{"formula": "Mg2In3Bi2", "sg": "C2/m", "xc": "r2SCAN+rVV10", "N(EF) with SOC [per eV per atom]": 0.34}